Calculated properties

crystal  space group  system  functional  remark  result
an isolated pair of neutral Ru and Pd atoms  -  lowest electronic state found, head-on collision, by centre-of-mass energy  scalar-relativistic PBE0  not checked against measurements  distance of closest approach (at 1000 eV) 0.693 Å; distance of closest approach (at 3000 eV) 0.4944 Å
a-GaZnO (Ga:Zn = 1:2)  -  O atom (bonded to 1 Ga and 2 Zn; to 1 Ga and 3 Zn without the defect; 3.19 Å from the defect) at an O vacancy holding two H (charge 0; as two H on metals; the missing O was bonded to 2 Ga and 1 Zn; nearest metals Ga at 1.8 Å, Zn at 2.0 Å, Zn at 2.5 Å, Zn at 2.6 Å and Zn at 3.5 Å)  LAK on r²SCAN geometries  such values missed their lab check; a learned potential made the glass; includes a lasting rearrangement of the glass  quadrupole coupling C_Q of ¹⁷O 3.48 MHz
non-crystalline HfO2 with 6.7 surface OH groups per square nanometer  -  reaction [CH3S]* + Hf(NMe2)4 → NMe2* + [CH3S]Hf(NMe2)3 (Hf(NMe2)4 = tetrakis(dimethylamido)hafnium) at a full inhibitor layer of methanethiol (bound by MeSH + OH* → CH3S* + H2O; 3.3 per nm²), less one molecule per cell,, 1.19 nm² surface unit cell  ωB97M-V//r²SCAN+rVV10  not checked against measurements; in the adsorbed product the ligand only bridges to the surface; one patch of a glass that a learned potential made  reaction energy (from the separated reactants to the adsorbed products) -1.23 eV
non-crystalline Al2O3 carrying 7.2 OH per nm² of surface  -  C atom (bonded to 3 H and C) of intact adsorbed Si(nPr)Cl3, adsorbate coverage of 0.90 per nm²  PBEsol ΔSCF on r²SCAN+rVV10 geometries  its lab check passed, but had no case like this; one small patch, and a learned potential made the glass; the surface is metastable, as it has a lower form; at best metastable, as a reacted form is lower; a bond of the surface opens  core-level C 1s binding energy (from the vacuum level of the adsorbate-free surface, calibrated to one measured line) 289.75 eV
polar Pca2_1 HfO2(001) slab between the (110) faces of two tantalum electrodes shorted together  -  8 cation layers thick, bcc Ta strained to match the film, single domain with abrupt interfaces, polarization relative to cubic fluorite  r²SCAN+rVV10  not checked against measurements  lower principal strain of the electrode to fit the film (positive if tensile) -4.4 %; higher principal strain of the electrode to fit the film (positive if tensile) -2.7 %
second TS in the Si-O bond-breaking reaction of the SiO2 model cluster Si(OH)F2-OSiH3 with HF2⁻(aq)  -  3 further explicit waters, etchant at 1 mol/L, associative path; at this point: Si-F forms and H transfer  ωB97M-V/SMD//B3LYP-D4  -  Si-O Wiberg bond order (bond to the leaving group) 0.62; intrinsic atomic orbital charge on the central Si 1.96 e; intrinsic atomic orbital charge on the leaving O -1.04 e; Si-F Wiberg bond order (forming bond) 0.19
H2O adsorbed on bare θ-TaN(0001), ending in Ta  -  coverage 1.12 per nm², intact  rev-vdW-DF2  the same calculation in r2SCAN+rVV10 missed its lab check; the surface is metastable, as it has a lower form; at best metastable, as a reacted form is lower in r2SCAN+rVV10  adsorption energy (negative if bound) -0.80 eV
rutile modification of TiO2  -  P21/c structure, (101) layer retaining 50% of its full misfit strain on RuO2  HSE06 on r²SCAN+rVV10 geometries  not checked against measurements  calculated band gap 3.42 eV
gas-phase reaction CoCp(cod) + H2 → CoH(cod) + CpH  -  cod: 1,5-cyclooctadiene  transition-state theory on r²SCAN-D4//PBE0-D3(BJ)  not checked against measurements; the saddle lies below the separated products; a ground state's spin is unsure; the products need a change of spin; oxidative addition wasn't searched  log10 of the rate per molecule in s⁻¹ under 100 Pa of the co-reactant (200 °C) -19.4; log10 of the rate per molecule in s⁻¹ under 100 Pa of the co-reactant (300 °C) -15.2; log10 of the rate per molecule in s⁻¹ under 100 Pa of the co-reactant (400 °C) -12.3
gas-phase abstraction Ru(cymene)(tmm) + OH → Ru(cyclo[C(CH(CH3)2)CHCHC(CH2)CHCH])(tmm) + H2O  -  cymene: p-cymene, tmm: trimethylenemethane  transition-state theory with Eckart tunneling on PBE0-D3(BJ)//ωB97X-D3(BJ)  not checked against measurements; overstated, as the saddle lies below the reactants  log10 of the rate constant in cm³ molecule⁻¹ s⁻¹ (100 °C, high-pressure limit) -9.3; log10 of the rate constant in cm³ molecule⁻¹ s⁻¹ (200 °C, high-pressure limit) -9.5; log10 of the rate constant in cm³ molecule⁻¹ s⁻¹ (300 °C, high-pressure limit) -10.0; log10 of the rate constant in cm³ molecule⁻¹ s⁻¹ (400 °C, high-pressure limit) -10.5
model 2 of an O vacancy with added 2 H near the a-SiO2/a-InGaZnO4 interface  -  a-InGaZnO4 side of interface 1, d = 1.2 Å  HSE06  one site in one model; the passivant doesn't stay bonded at the defect; the defect moves or rebonds away from this site  net spin moment (charge state +4) 0.00 μB
gaseous SnOF  -  name: fluorooxotin  binary-encounter-Bethe (BEB) theory on Hartree-Fock orbitals with an ωB97M-V threshold  not checked against measurements  total electron-impact ionization cross section at 100 eV 5.51 Å²; total electron-impact ionization cross section at 200 eV 4.64 Å²; total electron-impact ionization cross section at 500 eV 2.87 Å²; total electron-impact ionization cross section at 1000 eV 1.78 Å²
N at the Σ9 (221)[1-10] symmetric tilt grain boundary in fcc Cu  -  one solute atom per 0.77 nm²  PBEsol  only its sign in r2SCAN was checked against measurements  Rice-Wang change in the work of separation per solute atom (negative if embrittling) (solute at its most stable site on either fracture surface) -0.36 eV
bare rutile TiO2(110)  -  surface Ti atom (bonded to 5 O, and to Cl of the adsorbate; 1.4 Å below the adsorbate-free surface's top heavy atom; one of 2 alike) beside the adsorbed product of the step MoO2Cl2 → MoO2Cl* + Cl*, coverage 0.87 per nm²  r²SCAN ΔSCF on r²SCAN+rVV10 geometries  its lab check passed, but had no case like this; the product may have lower forms; less sure for a transition metal in a compound  initial-state part of the Ti 2p3/2 shift (relative to the substrate's own line) 0.09 eV
a-InGaZnO4 (low density, 5.53 g/cc)  -  O atom (bonded to 1 In and 2 Ga; 2.76 Å from the defect) at an O vacancy (charge 0; the missing O was bonded to 2 In, 1 Ga and 1 Zn; nearest metals Ga at 1.4 Å, Zn at 1.6 Å, In at 2.5 Å, In at 2.9 Å and Ga at 3.1 Å)  r2SCAN  not checked against measurements; a learned potential made the glass; with the core hole its sign may differ  initial-state O 1s binding-energy shift (relative to its element's mean in the defect-free film) 0.19 eV; initial-state O 1s binding-energy shift (relative to the same atom without the defect) -0.29 eV
Si  #227  compressed along the [111] axis, cell otherwise free to relax  r2SCAN  -  volume change (at 21% compressive strain) -13.3 %; volume change (at 22% compressive strain) -13.7 %